Simulation summary

ClCsI5RbSn (Imm2) / DFT-PBE (remark: doubtful: the cell and its end members may not have kept one structure) / formation energy referenced to the I4mm phases of Cs2SnClI5 and Rb2SnClI5: 0.369 meV atom⁻¹